Calculated properties

r²SCAN gives CoInTaSe3 (space group P21/m) a magnitude of e²qQ/h at the In site of 75.9 MHz, a highest In NQR frequency of 11.6 MHz, a Vzz(Ta) of -9.29 ×10²¹ V/m², an asymmetry parameter η of the Ta EFG tensor of 0.41, a magnitude of e²qQ/h at the Ta site of 712 MHz and a highest Ta NQR frequency of 150 MHz. r2SCAN+rVV10 gives monoclinic Cs2LiPa2Se6 (space group C2/m) a magnitude of e²qQ/h at the Li site of 0.021 MHz and a highest Li NQR frequency of 0.011 MHz. r²SCAN predicts that rhombohedral BaCa2YAu4 (space group R-3m) has a magnitude of e²qQ/h at the Ca site of 1.97 MHz, a highest Ca NQR frequency of 0.422 MHz and a Vzz(Y) of -0.03 ×10²¹ V/m². r²SCAN gives monoclinic Sc2CoSb (space group P21/m) a magnitude of e²qQ/h at the Sb site of 113 MHz and a highest Sb NQR frequency of 33.6 MHz.